Relaxed structures from a DFT study of the reaction Ge2H5* → GeH2* + GeH3* (decomposition of an adsorbed fragment; the group's GeH3 moves to a surface Si atom that is bonded to its site, and its Ge atom bonds to a surface Si atom that is bonded to its site) at neighbouring atoms of two dimers in one row (Si-Ge2H5 and Si-H) on otherwise clean Si(001)-2×1

They can include metastable forms and reference structures, such as a clean host or a free molecule. Learned potentials proposed many of the starting structures, and made any amorphous part.

A slab (Ge2H38Si112), relaxed in r2SCAN+rVV10 with the first 64 atoms held:
152
Lattice="15.3748 0 0 0 15.3748 0 0 0 27.5" pbc="T T F"
H 1.922 0.789 6
H 5.766 0.789 6
H 9.609 0.789 6
H 13.453 0.789 6
H 1.922 3.055 6
H 5.766 3.055 6
H 9.609 3.055 6
H 13.453 3.055 6
H 1.922 4.633 6
H 5.766 4.633 6
H 9.609 4.633 6
H 13.453 4.633 6
H 1.922 6.899 6
H 5.766 6.899 6
H 9.609 6.899 6
H 13.453 6.899 6
H 1.922 8.476 6
H 5.766 8.476 6
H 9.609 8.476 6
H 13.453 8.476 6
H 1.922 10.742 6
H 5.766 10.742 6
H 9.609 10.742 6
H 13.453 10.742 6
H 1.922 12.32 6
H 5.766 12.32 6
H 9.609 12.32 6
H 13.453 12.32 6
H 1.922 14.586 6
H 5.766 14.586 6
H 9.609 14.586 6
H 13.453 14.586 6
Si 1.922 1.922 6.968
Si 5.766 1.922 6.968
Si 9.609 1.922 6.968
Si 13.453 1.922 6.968
Si 1.922 5.766 6.968
Si 5.766 5.766 6.968
Si 9.609 5.766 6.968
Si 13.453 5.766 6.968
Si 1.922 9.609 6.968
Si 5.766 9.609 6.968
Si 9.609 9.609 6.968
Si 13.453 9.609 6.968
Si 1.922 13.453 6.968
Si 5.766 13.453 6.968
Si 9.609 13.453 6.968
Si 13.453 13.453 6.968
Si 0 1.922 8.327
Si 3.844 1.922 8.327
Si 7.687 1.922 8.327
Si 11.531 1.922 8.327
Si 0 5.766 8.327
Si 3.844 5.766 8.327
Si 7.687 5.766 8.327
Si 11.531 5.766 8.327
Si 0 9.609 8.327
Si 3.844 9.609 8.327
Si 7.687 9.609 8.327
Si 11.531 9.609 8.327
Si 0 13.453 8.327
Si 3.844 13.453 8.327
Si 7.687 13.453 8.327
Si 11.531 13.453 8.327
Si 3.863 0 9.687
Si 7.628 -0.001 9.685
Si 11.545 0.002 9.689
Si 15.312 0.002 9.681
Si 3.891 3.841 9.674
Si 7.666 3.844 9.678
Si 11.595 3.846 9.686
Si 15.354 3.843 9.683
Si 3.857 7.688 9.68
Si 7.632 7.691 9.68
Si 11.558 7.69 9.684
Si 15.313 7.689 9.679
Si 3.9 11.533 9.678
Si 7.681 11.525 9.697
Si 11.592 11.525 9.695
Si 15.358 11.532 9.686
Si 1.892 0.001 10.939
Si 1.942 3.844 10.944
Si 9.633 3.834 10.939
Si 1.89 7.691 10.938
Si 9.592 7.707 10.938
Si 1.948 11.534 10.945
Si 9.65 11.52 10.98
Si 9.58 15.362 10.953
Si 13.426 0.003 11.141
Si 5.779 3.822 11.113
Si 13.484 3.847 11.149
Si 5.739 7.696 11.122
Si 13.433 7.693 11.145
Si 5.784 11.548 11.127
Si 5.741 15.367 11.143
Si 13.487 11.532 11.15
Si 9.623 5.777 12.232
Si 1.918 1.921 12.267
Si 9.606 1.921 12.276
Si 1.91 5.768 12.26
Si 1.919 9.611 12.263
Si 9.603 9.581 12.322
Si 1.92 13.459 12.269
Si 9.587 13.451 12.288
Si 5.759 1.918 12.544
Si 5.724 5.749 12.486
Si 5.742 9.625 12.518
Si 13.456 1.924 12.556
Si 13.482 5.775 12.556
Si 13.485 9.607 12.563
Si 5.781 13.453 12.561
Si 13.453 13.46 12.551
Si 7.752 5.774 13.693
Si 0.111 1.821 13.811
Si 7.777 1.79 13.81
Si 3.736 2.031 13.8
Si 11.422 2.023 13.804
Si 3.721 5.658 13.753
Si 11.43 5.671 13.773
Si 0.131 5.898 13.834
Si 0.137 9.48 13.83
Si 3.725 9.716 13.763
Si 7.753 9.663 13.765
Si 11.469 9.744 13.844
Si 3.744 13.353 13.794
Si 11.423 13.366 13.798
Si 7.813 13.49 13.81
Si 0.106 13.565 13.805
Si 2.855 0.001 14.537
Si 8.687 3.803 14.525
Si 1.002 3.854 14.533
Si 0.99 11.53 14.525
Si 10.52 15.373 14.534
Si 10.696 7.714 14.605
Si 2.994 7.686 14.686
Si 8.318 7.695 14.919
Si 8.425 11.548 15.011
Si 3.231 3.861 15.239
Si 10.905 3.859 15.237
Si 3.212 11.53 15.225
Si 10.855 11.561 15.227
Si 8.3 15.343 15.235
Si 0.633 0.002 15.265
Si 0.67 7.69 15.346
H 4.09 7.454 16.135
H 7.796 11.517 16.367
H 4.826 9.655 16.978
Ge 7.361 7.471 17.087
Ge 5.032 8.167 17.238
H 7.435 6.024 17.577
H 8.006 8.374 18.142
H 4.363 7.751 18.545

A slab (Ge2H38Si112), relaxed in r2SCAN+rVV10 with the first 64 atoms held:
152
Lattice="15.3748 0 0 0 15.3748 0 0 0 27.5" pbc="T T F"
H 1.922 0.789 6
H 5.766 0.789 6
H 9.609 0.789 6
H 13.453 0.789 6
H 1.922 3.055 6
H 5.766 3.055 6
H 9.609 3.055 6
H 13.453 3.055 6
H 1.922 4.633 6
H 5.766 4.633 6
H 9.609 4.633 6
H 13.453 4.633 6
H 1.922 6.899 6
H 5.766 6.899 6
H 9.609 6.899 6
H 13.453 6.899 6
H 1.922 8.476 6
H 5.766 8.476 6
H 9.609 8.476 6
H 13.453 8.476 6
H 1.922 10.742 6
H 5.766 10.742 6
H 9.609 10.742 6
H 13.453 10.742 6
H 1.922 12.32 6
H 5.766 12.32 6
H 9.609 12.32 6
H 13.453 12.32 6
H 1.922 14.586 6
H 5.766 14.586 6
H 9.609 14.586 6
H 13.453 14.586 6
Si 1.922 1.922 6.968
Si 5.766 1.922 6.968
Si 9.609 1.922 6.968
Si 13.453 1.922 6.968
Si 1.922 5.766 6.968
Si 5.766 5.766 6.968
Si 9.609 5.766 6.968
Si 13.453 5.766 6.968
Si 1.922 9.609 6.968
Si 5.766 9.609 6.968
Si 9.609 9.609 6.968
Si 13.453 9.609 6.968
Si 1.922 13.453 6.968
Si 5.766 13.453 6.968
Si 9.609 13.453 6.968
Si 13.453 13.453 6.968
Si 0 1.922 8.327
Si 3.844 1.922 8.327
Si 7.687 1.922 8.327
Si 11.531 1.922 8.327
Si 0 5.766 8.327
Si 3.844 5.766 8.327
Si 7.687 5.766 8.327
Si 11.531 5.766 8.327
Si 0 9.609 8.327
Si 3.844 9.609 8.327
Si 7.687 9.609 8.327
Si 11.531 9.609 8.327
Si 0 13.453 8.327
Si 3.844 13.453 8.327
Si 7.687 13.453 8.327
Si 11.531 13.453 8.327
Si 3.866 0 9.691
Si 7.632 0.001 9.692
Si 11.539 0.002 9.692
Si 15.308 0.002 9.683
Si 3.897 3.84 9.672
Si 7.665 3.844 9.677
Si 11.594 3.842 9.677
Si 15.358 3.842 9.68
Si 3.862 7.689 9.682
Si 7.634 7.69 9.683
Si 11.555 7.692 9.68
Si 15.315 7.689 9.679
Si 3.908 11.533 9.679
Si 7.679 11.523 9.699
Si 11.585 11.526 9.693
Si 15.36 11.533 9.684
Si 1.889 -0.001 10.94
Si 1.95 3.842 10.938
Si 9.635 3.823 10.927
Si 1.895 7.689 10.939
Si 9.594 7.703 10.941
Si 1.955 11.537 10.938
Si 9.643 11.514 10.985
Si 9.581 15.366 10.971
Si 13.42 0.004 11.14
Si 5.778 3.827 11.119
Si 13.483 3.838 11.131
Si 5.741 7.697 11.134
Si 13.431 7.697 11.134
Si 5.788 11.543 11.139
Si 13.483 11.545 11.137
Si 5.744 15.369 11.152
Si 9.636 5.763 12.211
Si 1.914 1.923 12.267
Si 9.601 1.928 12.288
Si 1.919 5.765 12.262
Si 1.923 9.613 12.262
Si 9.598 9.572 12.332
Si 9.587 13.445 12.294
Si 1.92 13.455 12.274
Si 5.729 5.751 12.501
Si 13.465 5.766 12.519
Si 5.751 9.621 12.542
Si 13.468 9.624 12.538
Si 5.764 1.926 12.553
Si 13.434 1.926 12.551
Si 5.784 13.452 12.57
Si 13.44 13.462 12.551
Si 7.79 5.762 13.66
Si 0.091 1.811 13.797
Si 7.793 1.833 13.809
Si 3.732 2.026 13.798
Si 11.413 2.063 13.819
Si 11.439 5.645 13.751
Si 3.732 5.654 13.799
Si 0.103 5.875 13.794
Si 0.113 9.51 13.796
Si 3.733 9.728 13.802
Si 7.763 9.664 13.805
Si 11.475 9.781 13.837
Si 3.743 13.346 13.803
Si 11.414 13.37 13.805
Si 7.815 13.492 13.821
Si 0.096 13.565 13.803
Si 10.526 0.024 14.523
Si 0.969 3.84 14.528
Si 2.856 7.692 14.524
Si 10.736 7.716 14.511
Si 0.988 11.541 14.539
Si 2.848 15.371 14.534
Si 8.622 3.843 14.723
Si 8.389 7.671 14.894
Si 8.448 11.559 15.032
Si 8.309 15.367 15.206
Si 0.623 0.003 15.262
Si 3.194 3.839 15.252
Si 10.957 3.885 15.31
Si 0.633 7.69 15.251
Si 3.212 11.538 15.268
Si 10.878 11.573 15.267
H 7.974 3.93 16.331
H 7.815 11.531 16.385
H 5.65 4.65 16.58
Ge 7.013 4.898 17.232
Ge 7.8 7.189 17.152
H 6.593 7.992 17.64
H 8.927 7.327 18.171
H 7.134 4.149 18.557

A slab (Ge2H38Si112), relaxed in r2SCAN+rVV10 with the first 64 atoms held:
152
Lattice="15.3748 0 0 0 15.3748 0 0 0 27.5" pbc="T T F"
H 1.922 0.789 6
H 5.766 0.789 6
H 9.609 0.789 6
H 13.453 0.789 6
H 1.922 3.055 6
H 5.766 3.055 6
H 9.609 3.055 6
H 13.453 3.055 6
H 1.922 4.633 6
H 5.766 4.633 6
H 9.609 4.633 6
H 13.453 4.633 6
H 1.922 6.899 6
H 5.766 6.899 6
H 9.609 6.899 6
H 13.453 6.899 6
H 1.922 8.476 6
H 5.766 8.476 6
H 9.609 8.476 6
H 13.453 8.476 6
H 1.922 10.742 6
H 5.766 10.742 6
H 9.609 10.742 6
H 13.453 10.742 6
H 1.922 12.32 6
H 5.766 12.32 6
H 9.609 12.32 6
H 13.453 12.32 6
H 1.922 14.586 6
H 5.766 14.586 6
H 9.609 14.586 6
H 13.453 14.586 6
Si 1.922 1.922 6.968
Si 5.766 1.922 6.968
Si 9.609 1.922 6.968
Si 13.453 1.922 6.968
Si 1.922 5.766 6.968
Si 5.766 5.766 6.968
Si 9.609 5.766 6.968
Si 13.453 5.766 6.968
Si 1.922 9.609 6.968
Si 5.766 9.609 6.968
Si 9.609 9.609 6.968
Si 13.453 9.609 6.968
Si 1.922 13.453 6.968
Si 5.766 13.453 6.968
Si 9.609 13.453 6.968
Si 13.453 13.453 6.968
Si 0 1.922 8.327
Si 3.844 1.922 8.327
Si 7.687 1.922 8.327
Si 11.531 1.922 8.327
Si 0 5.766 8.327
Si 3.844 5.766 8.327
Si 7.687 5.766 8.327
Si 11.531 5.766 8.327
Si 0 9.609 8.327
Si 3.844 9.609 8.327
Si 7.687 9.609 8.327
Si 11.531 9.609 8.327
Si 0 13.453 8.327
Si 3.844 13.453 8.327
Si 7.687 13.453 8.327
Si 11.531 13.453 8.327
Si 3.871 0.003 9.683
Si 15.332 0.003 9.67
Si 3.884 3.844 9.677
Si 7.649 3.844 9.676
Si 11.57 3.843 9.699
Si 15.337 3.843 9.695
Si 3.875 7.686 9.688
Si 7.659 7.694 9.703
Si 11.573 7.692 9.684
Si 15.332 7.687 9.672
Si 3.88 11.53 9.673
Si 7.65 11.529 9.673
Si 11.577 11.528 9.694
Si 15.339 11.53 9.691
Si 7.647 15.373 9.69
Si 11.571 15.373 9.677
Si 1.903 0.005 10.938
Si 9.619 -0.001 10.947
Si 1.933 3.847 10.945
Si 9.597 3.849 10.95
Si 1.902 7.686 10.938
Si 1.932 11.526 10.946
Si 9.604 11.509 10.94
Si 9.634 7.693 10.974
Si 5.753 0.015 11.137
Si 13.456 0.009 11.12
Si 5.768 3.848 11.12
Si 5.758 7.679 11.142
Si 13.459 7.677 11.127
Si 5.765 11.528 11.111
Si 13.456 3.853 11.167
Si 13.462 11.518 11.163
Si 1.921 1.922 12.27
Si 9.607 1.917 12.277
Si 1.914 5.767 12.265
Si 9.597 5.761 12.283
Si 1.919 9.606 12.268
Si 9.603 9.629 12.315
Si 9.612 13.43 12.251
Si 1.914 13.457 12.256
Si 5.758 1.938 12.542
Si 5.774 5.751 12.543
Si 5.74 9.616 12.523
Si 5.727 13.453 12.507
Si 13.477 13.471 12.53
Si 13.459 1.912 12.554
Si 13.461 5.784 12.572
Si 13.484 9.575 12.558
Si 3.73 5.666 13.749
Si 7.751 13.43 13.736
Si 0.112 1.817 13.809
Si 11.426 1.821 13.802
Si 3.739 2.048 13.805
Si 7.776 2.056 13.806
Si 7.806 5.709 13.78
Si 0.124 5.903 13.83
Si 11.416 5.883 13.814
Si 11.466 9.445 13.832
Si 0.133 9.461 13.832
Si 7.755 9.583 13.769
Si 3.722 9.705 13.768
Si 3.725 13.356 13.787
Si 0.114 13.567 13.801
Si 11.447 13.569 13.767
Si 2.863 0.016 14.534
Si 8.679 0.043 14.529
Si 0.991 3.859 14.527
Si 10.535 3.856 14.525
Si 0.979 11.518 14.513
Si 10.74 11.505 14.543
Si 3.003 7.679 14.719
Si 8.391 11.52 14.947
Si 8.392 7.662 14.968
Si 3.218 3.874 15.236
Si 8.314 3.876 15.221
Si 3.201 11.529 15.215
Si 10.899 15.367 15.24
Si 0.642 0.002 15.264
Si 10.834 7.665 15.293
Si 0.665 7.682 15.355
H 4.01 7.431 16.141
H 8.042 11.564 16.396
H 4.621 9.656 17.011
Ge 7.298 7.591 17.087
Ge 4.941 8.182 17.252
H 7.402 6.221 17.757
H 7.85 8.63 18.074
H 4.249 7.702 18.527

A slab (Ge2H38Si112), relaxed in r2SCAN+rVV10 with the first 64 atoms held:
152
Lattice="15.3748 0 0 0 15.3748 0 0 0 27.5" pbc="T T F"
H 1.922 0.789 6
H 5.766 0.789 6
H 9.609 0.789 6
H 13.453 0.789 6
H 1.922 3.055 6
H 5.766 3.055 6
H 9.609 3.055 6
H 13.453 3.055 6
H 1.922 4.633 6
H 5.766 4.633 6
H 9.609 4.633 6
H 13.453 4.633 6
H 1.922 6.899 6
H 5.766 6.899 6
H 9.609 6.899 6
H 13.453 6.899 6
H 1.922 8.476 6
H 5.766 8.476 6
H 9.609 8.476 6
H 13.453 8.476 6
H 1.922 10.742 6
H 5.766 10.742 6
H 9.609 10.742 6
H 13.453 10.742 6
H 1.922 12.32 6
H 5.766 12.32 6
H 9.609 12.32 6
H 13.453 12.32 6
H 1.922 14.586 6
H 5.766 14.586 6
H 9.609 14.586 6
H 13.453 14.586 6
Si 1.922 1.922 6.968
Si 5.766 1.922 6.968
Si 9.609 1.922 6.968
Si 13.453 1.922 6.968
Si 1.922 5.766 6.968
Si 5.766 5.766 6.968
Si 9.609 5.766 6.968
Si 13.453 5.766 6.968
Si 1.922 9.609 6.968
Si 5.766 9.609 6.968
Si 9.609 9.609 6.968
Si 13.453 9.609 6.968
Si 1.922 13.453 6.968
Si 5.766 13.453 6.968
Si 9.609 13.453 6.968
Si 13.453 13.453 6.968
Si 0 1.922 8.327
Si 3.844 1.922 8.327
Si 7.687 1.922 8.327
Si 11.531 1.922 8.327
Si 0 5.766 8.327
Si 3.844 5.766 8.327
Si 7.687 5.766 8.327
Si 11.531 5.766 8.327
Si 0 9.609 8.327
Si 3.844 9.609 8.327
Si 7.687 9.609 8.327
Si 11.531 9.609 8.327
Si 0 13.453 8.327
Si 3.844 13.453 8.327
Si 7.687 13.453 8.327
Si 11.531 13.453 8.327
Si 3.871 0.003 9.684
Si 7.646 -0.001 9.69
Si 11.571 -0.001 9.677
Si 15.331 0.001 9.67
Si 3.884 3.845 9.678
Si 7.649 3.844 9.677
Si 11.569 3.843 9.7
Si 15.337 3.843 9.695
Si 3.875 7.685 9.688
Si 7.66 7.694 9.704
Si 11.573 7.692 9.685
Si 15.332 7.686 9.672
Si 3.879 11.53 9.672
Si 7.65 11.529 9.671
Si 11.579 11.528 9.692
Si 15.339 11.53 9.691
Si 1.903 -0.001 10.938
Si 9.618 0.011 10.946
Si 1.933 3.847 10.947
Si 1.903 7.681 10.938
Si 1.932 11.526 10.945
Si 9.605 11.519 10.935
Si 9.596 3.858 10.952
Si 9.635 7.702 10.976
Si 5.753 0.013 11.137
Si 13.456 0.006 11.12
Si 5.767 3.848 11.123
Si 5.759 7.676 11.142
Si 13.459 7.676 11.128
Si 5.765 11.529 11.108
Si 13.455 3.851 11.168
Si 13.462 11.516 11.163
Si 9.613 13.442 12.243
Si 1.915 1.918 12.264
Si 9.603 1.928 12.281
Si 1.918 5.765 12.272
Si 9.594 5.771 12.286
Si 1.915 9.603 12.261
Si 9.606 9.644 12.314
Si 1.919 13.453 12.263
Si 5.759 1.936 12.542
Si 5.773 5.751 12.549
Si 5.742 9.616 12.516
Si 5.727 13.451 12.508
Si 13.479 13.467 12.531
Si 13.454 1.908 12.554
Si 13.46 5.783 12.572
Si 13.488 9.574 12.559
Si 7.755 13.431 13.729
Si 0.108 1.807 13.804
Si 11.424 1.815 13.806
Si 3.734 2.03 13.793
Si 7.773 2.059 13.813
Si 3.731 5.667 13.764
Si 7.805 5.71 13.789
Si 0.123 5.903 13.829
Si 11.413 5.873 13.814
Si 11.471 9.433 13.835
Si 0.136 9.46 13.834
Si 7.756 9.586 13.761
Si 3.722 9.705 13.753
Si 3.731 13.34 13.798
Si 0.117 13.557 13.807
Si 11.445 13.559 13.758
Si 2.862 0 14.534
Si 8.679 0.042 14.528
Si 10.531 3.848 14.533
Si 0.977 3.852 14.517
Si 0.992 11.512 14.523
Si 10.739 11.491 14.533
Si 3.006 7.686 14.722
Si 8.393 11.521 14.941
Si 8.39 7.669 14.968
Si 3.198 3.852 15.217
Si 8.307 3.879 15.236
Si 3.22 11.508 15.23
Si 10.898 15.356 15.239
Si 10.833 7.659 15.291
Si 0.642 15.371 15.264
Si 0.667 7.679 15.356
H 4.007 7.926 16.148
H 8.051 11.58 16.39
H 4.631 5.689 16.987
Ge 7.288 7.79 17.079
Ge 4.943 7.159 17.247
H 7.347 9.194 17.687
H 7.863 6.822 18.121
H 4.252 7.625 18.528

A slab (Ge2H38Si112), relaxed in r2SCAN+rVV10 with the first 64 atoms held:
152
Lattice="15.3748 0 0 0 15.3748 0 0 0 27.5" pbc="T T F"
H 1.922 0.789 6
H 5.766 0.789 6
H 9.609 0.789 6
H 13.453 0.789 6
H 1.922 3.055 6
H 5.766 3.055 6
H 9.609 3.055 6
H 13.453 3.055 6
H 1.922 4.633 6
H 5.766 4.633 6
H 9.609 4.633 6
H 13.453 4.633 6
H 1.922 6.899 6
H 5.766 6.899 6
H 9.609 6.899 6
H 13.453 6.899 6
H 1.922 8.476 6
H 5.766 8.476 6
H 9.609 8.476 6
H 13.453 8.476 6
H 1.922 10.742 6
H 5.766 10.742 6
H 9.609 10.742 6
H 13.453 10.742 6
H 1.922 12.32 6
H 5.766 12.32 6
H 9.609 12.32 6
H 13.453 12.32 6
H 1.922 14.586 6
H 5.766 14.586 6
H 9.609 14.586 6
H 13.453 14.586 6
Si 1.922 1.922 6.968
Si 5.766 1.922 6.968
Si 9.609 1.922 6.968
Si 13.453 1.922 6.968
Si 1.922 5.766 6.968
Si 5.766 5.766 6.968
Si 9.609 5.766 6.968
Si 13.453 5.766 6.968
Si 1.922 9.609 6.968
Si 5.766 9.609 6.968
Si 9.609 9.609 6.968
Si 13.453 9.609 6.968
Si 1.922 13.453 6.968
Si 5.766 13.453 6.968
Si 9.609 13.453 6.968
Si 13.453 13.453 6.968
Si 0 1.922 8.327
Si 3.844 1.922 8.327
Si 7.687 1.922 8.327
Si 11.531 1.922 8.327
Si 0 5.766 8.327
Si 3.844 5.766 8.327
Si 7.687 5.766 8.327
Si 11.531 5.766 8.327
Si 0 9.609 8.327
Si 3.844 9.609 8.327
Si 7.687 9.609 8.327
Si 11.531 9.609 8.327
Si 0 13.453 8.327
Si 3.844 13.453 8.327
Si 7.687 13.453 8.327
Si 11.531 13.453 8.327
Si 3.869 0.004 9.685
Si 7.646 -0.002 9.692
Si 15.327 0.001 9.673
Si 3.893 3.845 9.677
Si 7.647 3.845 9.678
Si 11.563 3.843 9.697
Si 15.342 3.843 9.691
Si 3.878 7.685 9.689
Si 7.656 7.692 9.704
Si 11.565 7.69 9.683
Si 15.332 7.687 9.672
Si 3.889 11.53 9.671
Si 7.653 11.529 9.676
Si 11.577 11.53 9.688
Si 15.344 11.532 9.688
Si 11.567 15.373 9.678
Si 1.899 0.003 10.94
Si 1.942 3.845 10.941
Si 1.905 7.685 10.939
Si 1.942 11.53 10.938
Si 9.61 11.512 10.94
Si 9.616 -0.001 10.95
Si 9.592 3.854 10.954
Si 9.627 7.692 10.977
Si 5.75 0.016 11.14
Si 13.45 0.004 11.124
Si 13.457 3.839 11.149
Si 5.77 3.854 11.134
Si 13.455 7.68 11.119
Si 5.769 11.524 11.119
Si 13.463 11.531 11.149
Si 5.756 7.677 11.152
Si 1.919 1.923 12.268
Si 9.601 1.92 12.278
Si 1.923 5.766 12.271
Si 9.58 5.765 12.293
Si 1.925 9.608 12.263
Si 9.605 9.63 12.307
Si 9.619 13.431 12.254
Si 1.917 13.453 12.262
Si 5.76 1.939 12.549
Si 13.458 5.769 12.539
Si 5.75 9.611 12.537
Si 13.478 9.594 12.532
Si 5.727 13.453 12.509
Si 13.464 13.467 12.54
Si 13.45 1.91 12.551
Si 5.781 5.756 12.57
Si 7.753 13.43 13.73
Si 0.104 1.81 13.803
Si 11.42 1.819 13.801
Si 3.734 2.04 13.804
Si 7.778 2.058 13.816
Si 3.742 5.655 13.804
Si 7.809 5.721 13.827
Si 11.434 5.845 13.784
Si 0.104 5.876 13.8
Si 0.116 9.492 13.801
Si 11.476 9.486 13.805
Si 7.773 9.577 13.771
Si 3.734 9.716 13.8
Si 3.727 13.345 13.798
Si 0.109 13.565 13.802
Si 11.435 13.554 13.783
Si 2.86 0.007 14.533
Si 8.681 0.041 14.528
Si 0.979 3.844 14.535
Si 10.529 3.847 14.533
Si 2.857 7.683 14.538
Si 0.984 11.529 14.532
Si 10.74 11.503 14.638
Si 8.381 11.524 14.945
Si 8.428 7.676 14.999
Si 8.312 3.873 15.249
Si 10.855 7.667 15.166
Si 10.898 15.367 15.237
Si 0.638 0 15.263
Si 3.201 3.848 15.264
Si 0.631 7.684 15.267
Si 3.208 11.53 15.259
H 7.979 11.581 16.379
H 10.322 10.07 16.998
Ge 7.775 8.023 17.257
H 6.413 8.715 17.368
H 7.722 6.726 18.064
Ge 9.529 9.429 18.159
H 10.503 8.617 19.005
H 8.978 10.58 19

A slab (Ge2H38Si112), relaxed in r2SCAN+rVV10 with the first 64 atoms held:
152
Lattice="15.3748 0 0 0 15.3748 0 0 0 27.5" pbc="T T F"
H 1.922 0.789 6
H 5.766 0.789 6
H 9.609 0.789 6
H 13.453 0.789 6
H 1.922 3.055 6
H 5.766 3.055 6
H 9.609 3.055 6
H 13.453 3.055 6
H 1.922 4.633 6
H 5.766 4.633 6
H 9.609 4.633 6
H 13.453 4.633 6
H 1.922 6.899 6
H 5.766 6.899 6
H 9.609 6.899 6
H 13.453 6.899 6
H 1.922 8.476 6
H 5.766 8.476 6
H 9.609 8.476 6
H 13.453 8.476 6
H 1.922 10.742 6
H 5.766 10.742 6
H 9.609 10.742 6
H 13.453 10.742 6
H 1.922 12.32 6
H 5.766 12.32 6
H 9.609 12.32 6
H 13.453 12.32 6
H 1.922 14.586 6
H 5.766 14.586 6
H 9.609 14.586 6
H 13.453 14.586 6
Si 1.922 1.922 6.968
Si 5.766 1.922 6.968
Si 9.609 1.922 6.968
Si 13.453 1.922 6.968
Si 1.922 5.766 6.968
Si 5.766 5.766 6.968
Si 9.609 5.766 6.968
Si 13.453 5.766 6.968
Si 1.922 9.609 6.968
Si 5.766 9.609 6.968
Si 9.609 9.609 6.968
Si 13.453 9.609 6.968
Si 1.922 13.453 6.968
Si 5.766 13.453 6.968
Si 9.609 13.453 6.968
Si 13.453 13.453 6.968
Si 0 1.922 8.327
Si 3.844 1.922 8.327
Si 7.687 1.922 8.327
Si 11.531 1.922 8.327
Si 0 5.766 8.327
Si 3.844 5.766 8.327
Si 7.687 5.766 8.327
Si 11.531 5.766 8.327
Si 0 9.609 8.327
Si 3.844 9.609 8.327
Si 7.687 9.609 8.327
Si 11.531 9.609 8.327
Si 0 13.453 8.327
Si 3.844 13.453 8.327
Si 7.687 13.453 8.327
Si 11.531 13.453 8.327
Si 3.872 0.003 9.689
Si 7.649 0.001 9.693
Si 11.565 -0.001 9.681
Si 15.325 0.001 9.676
Si 3.892 3.843 9.675
Si 7.649 3.845 9.677
Si 11.565 3.843 9.694
Si 15.344 3.842 9.69
Si 3.876 7.686 9.69
Si 7.647 7.688 9.694
Si 11.561 7.689 9.68
Si 15.328 7.688 9.674
Si 3.893 11.531 9.673
Si 7.661 11.528 9.681
Si 11.577 11.531 9.69
Si 15.345 11.532 9.69
Si 1.9 0.001 10.941
Si 1.943 3.844 10.941
Si 1.903 7.687 10.939
Si 1.944 11.532 10.939
Si 9.596 3.846 10.953
Si 9.613 7.693 10.956
Si 9.617 11.518 10.952
Si 9.615 15.37 10.956
Si 5.757 0.011 11.145
Si 13.446 -0.001 11.131
Si 5.769 3.847 11.129
Si 13.459 3.836 11.146
Si 13.446 7.69 11.121
Si 5.773 11.529 11.12
Si 5.756 7.681 11.151
Si 13.464 11.538 11.152
Si 1.921 1.923 12.268
Si 9.605 1.921 12.283
Si 1.924 5.767 12.267
Si 9.572 5.77 12.271
Si 1.926 9.61 12.265
Si 9.612 9.608 12.288
Si 9.637 13.439 12.267
Si 1.921 13.453 12.267
Si 13.473 5.771 12.528
Si 5.758 9.618 12.537
Si 13.471 9.601 12.539
Si 5.747 13.45 12.524
Si 5.765 1.937 12.552
Si 13.452 1.91 12.553
Si 5.771 5.751 12.555
Si 13.449 13.467 12.556
Si 7.78 13.416 13.749
Si 0.106 1.808 13.804
Si 11.426 1.813 13.814
Si 3.737 2.038 13.803
Si 7.785 2.047 13.821
Si 3.741 5.654 13.801
Si 7.8 5.699 13.802
Si 11.439 5.799 13.755
Si 0.11 5.877 13.802
Si 0.115 9.498 13.801
Si 7.79 9.61 13.765
Si 11.448 9.607 13.785
Si 3.74 9.721 13.801
Si 3.736 13.344 13.799
Si 11.417 13.528 13.801
Si 0.106 13.564 13.802
Si 2.863 0.004 14.533
Si 8.7 0.034 14.536
Si 0.982 3.841 14.535
Si 10.505 3.82 14.541
Si 2.862 7.687 14.534
Si 0.988 11.533 14.534
Si 10.742 7.69 14.938
Si 10.822 11.554 14.918
Si 8.341 7.669 14.98
Si 8.433 11.524 14.988
Si 10.913 15.362 15.238
Si 3.205 3.848 15.263
Si 8.292 3.87 15.255
Si 0.638 7.687 15.264
Si 3.213 11.532 15.262
Si 0.641 15.373 15.262
H 7.89 11.555 16.377
Ge 7.577 7.883 17.22
H 6.209 8.574 17.212
H 10.096 9.933 17.393
H 7.416 6.521 17.892
Ge 9.205 9.21 18.408
H 10.093 8.307 19.258
H 8.551 10.258 19.302
